Simulation summary

WVO5 (P4/n)
functional: r2SCAN+U+rVV10
density: 5.80 g/cm³
energy above competing phases: 57 meV/atom

CdAg4Gd (F-43m)
functional: r2SCAN meta-GGA
largest atomic moment: 7.18 μB
magnetisation: 0.00 T
size of the spin polarisation at Fermi level: 0.00 %
lead of parallel spins over the best other order: -21 meV per magnetic atom

Nb4H3Se2S6 (P63/mmc)
functional: r2SCAN+rVV10
remark: the magnetic order is undecided
net moment: 0.05 μB/atom

Ta3SiN4 (Pm-3m)
functional: r2SCAN meta-GGA
net moment: 0.00 μB/atom

ordered In0.5Ga0.5N (I-42d)
functional: r2SCAN meta-GGA
energy of formation: -0.34 eV/atom

Mo5Nb(1 1 0) surface (Cmmm)
functional: r2SCAN+rVV10
surface energy: 3.52 J/m2

TaAlO4 (C2/m)
functional: r2SCAN meta-GGA
net moment: 0.00 μB/atom

PaCu4Al2 (I4/mmm)
functional: r2SCAN meta-GGA
volume: 14.7 Å³/atom

SnKO2 (P-1)
functional: r2SCAN+rVV10
density: 4.64 g/cm³
energy above competing phases: 28 meV/atom
cohesive energy: 4.29 eV/atom

In5P3Te3 (Pc), temperature: 300
functional: HSE06 hybrid DFT
lattice thermal conductivity along c at 300 K by the Boltzmann equation in HSE06: 3.70 W/(m K)

Ta2Zr3C5 (R-3m)
functional: r2SCAN meta-GGA
energy of formation: -0.92 eV/atom

MoNb2Ti3 (P21/m)
functional: DFT (PBEsol)
phonon-limited resistivity at 300 K along the best direction: 48.07 μΩ cm
ratio of the highest to the lowest resistivity by direction: 1.73
phonon-limited resistivity at 77 K by Ziman's formula: 10.17 μΩ cm
rise of the phonon-limited resistivity with temperature at 300 K: 0.362 % per K
Drude lifetime of the electrons at 300 K: 5.2 fs
plasma energy in PBEsol: 3.77 eV

hafnon (HfSiO4)
functional: HSE06 hybrid DFT
electronic permittivity: 3.53
lowest optical vibration at Γ: 150 cm⁻¹
highest vibration at Γ, with the longitudinal shift: 1118 cm⁻¹
mean frequency of the polar vibrations: 287 cm⁻¹
expt.: HfSiO4 (phase not stated): electronic permittivity = 3.8

Mn7(PO4)6 (P-1), (001) surface
functional: r2SCAN meta-GGA
ionization energy: 5.83 eV

Ta3AlC2 (P63/mmc)
functional: r2SCAN meta-GGA
energy of formation: -0.65 eV/atom

Sn3RhNb12 (Pmmm)
functional: r2SCAN meta-GGA
volume: 18.2 Å³/atom

Pm3CO2 (C2/c)
functional: r2SCAN meta-GGA
volume: 16.5 Å³/atom

Co3VNb2(10-12) surface (P63/mmc)
functional: r2SCAN meta-GGA
surface energy: 2.91 J/m2

MgBe3Te4 (P-43m)
functional: Boltzmann equation in r2SCAN
share of the lattice thermal conductivity that is tunnelling between modes at 300 K by the Boltzmann equation in r2SCAN: 0.88 %
ratio of the best direction's lattice thermal conductivity to the worst's at 300 K by the Boltzmann equation in r2SCAN: 1.00
lattice thermal conductivity in its worst direction at 300 K by the Boltzmann equation in r2SCAN: 19.55 W/(m K)
mean width of the phonons, as a share of their frequency, at 300 K by the Boltzmann equation in r2SCAN: 0.80 %
mean lattice thermal conductivity in r2SCAN at 300 K: 19.6 W/(m K)

Zn2CaF6 (C2/m)
functional: r2SCAN meta-GGA
energy of formation: -3.10 eV/atom

BeCd3Se4 (P-43m)
functional: r2SCAN, of the electrons alone, at long wavelengths
birefringence: 0.000
refractive index: 2.514

La2Si3O9 (P63/m)
functional: Meep, on r2SCAN with the gap of HSE06
wire-grid extinction ratio at 193 nm: 0.6 dB
wire-grid transmittance at 193 nm: 92 %

PtSnTe (P213)
functional: HSE06 hybrid DFT
lattice thermal conductivity along a at 300 K by the Boltzmann equation in HSE06: 11.82 W/(m K)
lattice thermal conductivity along b at 300 K by the Boltzmann equation in HSE06: 11.82 W/(m K)
lattice thermal conductivity along c at 300 K by the Boltzmann equation in HSE06: 11.82 W/(m K)
free path beyond which half of the heat is carried at 300 K by the Boltzmann equation in HSE06: 111.3 nm
mean lattice thermal conductivity with one isotope of each element at 300 K by the Boltzmann equation in HSE06: 12.11 W/(m K)
share of the heat-carrying phonons' scattering that is by four-phonon collisions at 300 K by the Boltzmann equation in HSE06: 3.6 %

ZnHf5Sb3 (P63/mcm)
functional: r2SCAN+rVV10
volume: 20.0 Å³/atom